Simulation summary

We ran r2SCAN on SrAlPuO6 in P-31c and found that its hole effective mass in the ab plane is 4.3 mₑ and its mh* (∥ c) is 1.9 mₑ.
We ran r²SCAN+U on BaMoO3 in C2221 and found that its mh* along a is 1.3 mₑ, its mh* (∥ c) is 8.5 mₑ and its m*h,b is 12 mₑ.
We ran r²SCAN+rVV10 on TlGeS2 in Pnma and found that its mh* (∥ c) is 0.45 mₑ, its mh* along a is 0.51 mₑ and its m*h,b is 2.0 mₑ.
When Cd(NH2)I in Pmma is calculated with r²SCAN+rVV10, the mh* along a is 0.43 mₑ, the m*h,b is 0.75 mₑ and the mh* (∥ c) is 4.0 mₑ.
We ran r²SCAN+U on Ba2NpMoO6 in I4/m and found that its hole effective mass in the ab plane is 7.4 mₑ and its mh* (∥ c) is 8.7 mₑ.
When CdZnGe2As4 in I-4 is calculated with r2SCAN, the hole effective mass in the ab plane is 0.38 mₑ and the mh* (∥ c) is 0.29 mₑ.
When Ba3CeV2O9 in C2 is calculated with r²SCAN+U, the hole effective mass at 7° from [10−1] is 8.4 mₑ, the m*h,b is 20 mₑ and the hole effective mass at 12° from [101] is 36 mₑ.
When Hf2Pd2AlSb in I-42d is calculated with r2SCAN, the hole effective mass in the ab plane is 0.87 mₑ and the mh* (∥ c) is 0.97 mₑ.
We ran r²SCAN+U on TlMnInF6 in P-31c and found that its hole effective mass in the ab plane is 5.1 mₑ and its mh* (∥ c) is 6.3 mₑ.
We ran r²SCAN+rVV10 on C13H9BrO in P-1 and found that its hole effective mass at 28° from [111] is 19 mₑ and its hole effective mass at 4° from [10−1] is 25 mₑ.
When CsBeP in C2/m is calculated with r²SCAN+rVV10, the m*h,b is 0.18 mₑ and the hole mass 17° off the ab-plane normal is 20 mₑ.
When NiNb2Te2O10 in P-1 is calculated with r²SCAN+U, the hole effective mass at 4° from the a axis is 3.6 mₑ, the hole effective mass at 23° from [01−1] is 10 mₑ and the hole effective mass at 22° from [1−1−1] is 32 mₑ.
When Ca3Fe2(SeO3)6 in R-3c is calculated with r²SCAN+U, the hole effective mass in the ab plane is 17 mₑ and the mh* (∥ c) is 11 mₑ.
When ordered ZrBr1.5Cl1.5 in Pm is calculated with r²SCAN+rVV10, the m*h,b is 0.086 mₑ and the hole effective mass at 8° from [101] is 37 mₑ.
We ran r2SCAN on Cs2TcH9 in P-62m and found that its hole effective mass in the ab plane is 25 mₑ and its mh* (∥ c) is 11 mₑ.
We ran r²SCAN+rVV10 on C10H12N2O5S in P21 and found that its m*h,b is 1.2 mₑ and its hole effective mass at 4° from the a axis is 25 mₑ.
When BaCaFeSe3 in Cmcm is calculated with r²SCAN+rVV10, the m*h,b is 2.0 mₑ, the mh* along a is 4.9 mₑ and the mh* (∥ c) is 14 mₑ.
When CeBr3 in P6_3/m is calculated with r²SCAN+U, the mh* (∥ c) is 9.9 mₑ.
We ran r2SCAN on FrSbTeO6 in Imma and found that its mh* along a is 1.6 mₑ, its mh* (∥ c) is 3.1 mₑ and its m*h,b is 6.1 mₑ.
When C15H10CsNO4 in P2_1 is calculated with r²SCAN+rVV10, the m*h,b is 3.4 mₑ, the hole effective mass at 7° from the a axis is 5.3 mₑ and the hole mass 7° off the ab-plane normal is 24 mₑ.
We ran r2SCAN on Ca5P8 in C2/m and found that its mh* along a is 0.48 mₑ, its m*h,b is 0.64 mₑ and its hole effective mass perpendicular to the ab plane is 3.0 mₑ.
When C9H10 in P21/c is calculated with r²SCAN+rVV10, the mh* along a is 2.2 mₑ, the m*h,b is 6.2 mₑ and the hole effective mass perpendicular to the ab plane is 33 mₑ.
When CoTiF6 in R-3 is calculated with r²SCAN+U, the hole effective mass in the ab plane is 46 mₑ and the mh* (∥ c) is 27 mₑ.
When NaGaGe in P6_3/mmc is calculated with r2SCAN, the hole effective mass in the ab plane is 0.25 mₑ and the mh* (∥ c) is 1.4 mₑ.